| Formula | Space group | Case | Method | Remark | Calculated band gap [eV] | observed |
|---|---|---|---|---|---|---|
| Mg5CdO6 | Cmmm | at 5 GPa | DFT-PBEsol | - | 1.67 | - |
| BiSb3Se3Te3 | R3m | at 1.5 GPa | r2SCAN+D3(BJ) | doubtful: the gap is so narrow that the bands may be crossed or inverted | 0.09 | - |
| monoclinic HfTa2Nb3C6 | Cm | (100) in-plane biaxial strain of -3% | DFT-PBEsol | - | 0.00 | - |
| trigonal TlAu3O2 | P-3m1 | - | GW (G₀W₀@LDA) | - | 1.30 | - |
| orthorhombic Sb3Al3P5As | Pmm2 | - | DFT-PBE | - | 0.00 | - |
| rutile-type VF2 | - | (001) in-plane biaxial strain of -0.5% | PBE+U | - | 1.98 | - |
| monoclinic Hf3WTi2N6 | C2/m | - | LAK | - | 0.00 | - |
| SnGe7S2Se6 | Pm | - | HSE06@PBE | - | 1.07 | - |
| orthorhombic ordered Mg0.25Cd0.25Zn0.5O | Amm2 | ε_[100] = +1%, uniaxial | PBE0@PBE | - | 2.98 | - |
| PbGeCO | R3m | - | DFT-PBEsol | - | 0.00 | - |
| hexagonal ordered MnSb0.5As0.5 | P-6m2 | - | RPBE | - | 0.00 | - |
| rhombohedral GaP | R-3m | (0001) in-plane biaxial strain of -0.75% | HSE06@PBE | - | 1.35 | GaP (phase not stated): band gap = 2.26 eV (indirect, p-type) |